First-principles data

Q: What does r2SCANh give for PbCuAsO4 (P-1)?
A: The average volume per atom is 15.4 Å³ per atom.

Q: What does r2SCAN+rVV10 give for WTeSe (C2/m)?
A: The average volume per atom is 23.9 Å³ per atom.